Simulation summary

tetragonal CsAuBr3 perovskite in I4/mmm (on the r2SCAN+rVV10 structure) was studied in PBEsol with its own U and V, where its calculated energy gap equals 0.17 eV. In the lab, CsAuBr3 (I4/mmm) shows an optical gap of 1.6 eV (distorted perovskite, optical reflectivity). Within BLYP, orthorhombic Re<sub>3</sub>B in Cmcm is found to have a ΔE<sub>f</sub> of -0.12 eV atom⁻¹.